monoclinic O5 Ti2 V1 (Cc) by r2SCANh => heat of formation -3.18 eV/atom
monoclinic Ge1 K3 Te3 (C2/c) by DFT-HSE06 => calculated band gap E<sub>g</sub> 1.95 eV
monoclinic thallium(III) chloride (C2/m), no spin by r2SCAN+rVV10 => calculated minimum direct band gap 2.57 eV
orthorhombic As2 Ca2 Cd1 (Cmc2<sub>1</sub>), (130) surface plane by RPBE => oxygen adsorption energy calculated with the RPBE functional 0.06 eV, CO adsorption energy using the revised PBE functional of Hammer, Hansen and Nørskov -0.31 eV, DFT-RPBE adsorption energy of atomic oxygen minus that of CO 0.38 eV